First-principles data

With DFT-r2SCAN, we obtain for a Ga atom (bonded to 4 O; 3.99 Å from the defect) at an O vacancy (charge 0; the missing O was bonded to 2 Ga and 1 Zn; nearest metals Ga at 1.5 Å, Ga at 1.6 Å, Zn at 3.3 Å, Ga at 3.3 Å and Ga at 3.5 Å) in a-Ga-Zn-O (cation ratio Ga:Zn = 2:1) (remark: such values missed their lab check; a learned potential made the glass) a ⁷¹Ga QCC (C_Q) of 19.7 MHz and a quadrupolar asymmetry of 0.76.